Calculated properties

MgZn$_3$Se$_4$ (P$\bar{4}$3m, cubic), phosphorus at the zinc position (P$_{\mathrm{Zn}}$), ordered alloy
functional: DD-RSH-CAM
d$_{min}$(P–Se), q = 0: 2.41 angstrom
off-center distance of the P dopant, charge state 0: 0.63 angstrom
d$_{min}$(P–Se), q = -1: 2.43 angstrom
off-center distance of the P dopant, charge state -1: 0.86 angstrom
d$_{min}$(P–Se), q = -2: 2.34 angstrom
off-center distance of the P dopant, charge state -2: 1.66 angstrom